When rhombohedral Rb₃TlCe₃Se₈ in #166 is calculated with r2SCAN+rVV10, the degree of spin polarization of the current is -29 %. We ran r2SCAN on tetragonal Ti₁₀CuSb₅ in #97 and found that its reflection dip wavelength λ_dip is 480 nm and its dip reflectance is 40 %. We ran HSE06 on monoclinic Cs₃TlCe₂S₆ in #12 and found that its computed band gap E_g is 1.33 eV. We ran r2SCAN on monoclinic SrInF₅ in #15 and found that its m_e* along c is 0.62 m0, its electron effective mass perpendicular to the bc plane is 0.65 m0 and its m_e* along b is 0.66 m0. We ran r2SCAN+rVV10 on monoclinic Sc₆BiSb₅ in #12 and found that its absorption cross section per unit volume of a small sphere in water from 400 to 700 nm is 12 μm²/μm³ and its absorption cross section per unit volume of a small sphere in water from 700 to 1350 nm is 4.3 μm²/μm³. When orthorhombic Ba₁₃Sr₃ in #38 is calculated with r2SCAN, the NN Ba–Ba separation is 4.42 Å, the NN Sr–Sr separation is 4.44 Å and the nearest-neighbour Ba–Sr distance is 4.45 Å. When orthorhombic BaPdGa₃ in #63 is calculated with r2SCAN, the principal EFG component V_zz at the Ba site is 2.59 ×10²¹ V/m², the (V_xx − V_yy)/V_zz at the Ba site is 0.14, the size of the Ba NMR quadrupolar coupling C_Q is 14.8 MHz, the highest nuclear quadrupole resonance frequency of barium is 7.41 MHz, the principal EFG component V_zz at the Pd site is 5.16 ×10²¹ V/m² and the (V_xx − V_yy)/V_zz at the Pd site is 0.33. We ran r2SCAN on hexagonal Hf₃Nb₂Sn₃ in #193 and found that its Fermi-level density of states g(E_F) in the presence of SOC is 0.68 per eV per atom.